Simulation summary

r2SCAN+U run on CaPd3V4O12 (R-3) finished: absorptance averaged over the solar spectrum in the opaque limit = 69 %, luminous transmittance T_lum for a 10 nm thin film = 58 %, mean imaginary part of the interband dielectric function from 800 to 2500 nm = 9.3
r2SCAN run on Fe2Rh5Sn (Pbam) finished: volume = 14 Å3/atom
r2SCAN+rVV10 run on Ba2AuBi3 (Pmm2) finished: E_f = -0.8 eV/atom
r2SCAN+rVV10 shifted to the HSE06 gap run on TlAgBiCl6 (C2) finished: refractive index at 589 nm in a direction 39° from the a axis = 1.29, b-axis refractive index at 589 nm = 1.74, n (λ = 589 nm, E at 35° to c) = 1.85
r2SCAN run on Ta5Mo4Au (P4/mmm) finished: 5d orbital population per Ta atom (occupied states) = 3.9, band center ε_5d − EF of occupied Ta states = -2.29 eV, 4d orbital population per Mo atom (occupied states) = 5.4, band center ε_4d − EF of occupied Mo states = -2.16 eV, 5d orbital population per Au atom (occupied states) = 9.4, band center ε_5d − EF of occupied Au states = -5.67 eV
r2SCAN+rVV10 run on yttrium thiophosphate (YPS4) (P-1) finished: K0 = 23 GPa
r2SCAN run on RhPtGa (Pnma) finished: E_f = -0.5 eV/atom
r2SCAN run on TiNiIr2 (P4/mmm) finished: E_f = -0.7 eV/atom